Calculated properties

We ran r2SCAN+rVV10 on a surface Ru atom (bonded to 9 Ru, and to O and C of the adsorbate; level with the adsorbate-free surface's top heavy atom) beside reacted tricarbonyl(2,3-dimethylbutadiene)ruthenium (split into C8H10O2Ru (on Ru) and CO (on Ru)) on pristine ruthenium (0001) substrate (coverage 0.99 per nm²) (remark: other products may be lower) and found that its shortest Ru–Ru bond length is 2.58 Å, its longest Ru–Ru bond is 2.79 Å, its d(Ru–O_ads) is 2.17 Å and its d(Ru–C_ads) is 2.36 Å.